First-principles data

Compound, Case, Functional, Remark, "Surface formation energy (mean of both faces, relative to the crystal and free O2 at 0 K) [J/m^2]", Energy with respect to the bulk monoclinic (P21/c) phase and isolated O2 at 0 K [meV per cation]
free-standing (110) slab of tetragonal (P42/nmc) Hf0.5Zr0.5O2 with 6 cation layers, "hkl for a 3.6 × 3.6 × 5.2 Å cell, Hf/Zr planes alternating, +2 O (peroxide) per face per 26 Å²", LDA on r2SCAN+rVV10 geometries, not checked against measurements; it may have no barrier to the lower form; only metastable, 1.54, 503.8